At the SCAN+rVV10 level, CSe2 [R-3c] (remark: doubtful: it includes the strain energy of another functional's geometry) shows an E_form of 0.73 eV/atom. According to r2SCAN+D4, C₁₆H₁₁ITe [P1] has an E_form of 0.03 eV/atom. According to HSE06, SrNiPdSi [P63mc] (remark: doubtful: it includes the strain energy of another functional's geometry) has an E_form of -0.63 eV/atom. At the rev-vdW-DF2 level, Ti₂RhNiAg₂Al₂ [F222] (remark: doubtful: it includes the strain energy of another functional's geometry) shows an E_form of -0.31 eV/atom. According to LDA, NbIr₂Co [Amm2] (remark: doubtful: it includes the strain energy of another functional's geometry) has an E_form of -0.49 eV/atom. At the PET-OMat-S (machine-learned potential) level, CoRh₃P₄S₄ [R3] shows an E_form of -0.69 eV/atom. According to rev-vdW-DF2, PdGeTe₄ [P2/m] has an E_form of -0.12 eV/atom. According to PET-OMAD-S (machine-learned potential), a freestanding sheet of HfSn₂Se₆ has an E_form of -0.63 eV/atom.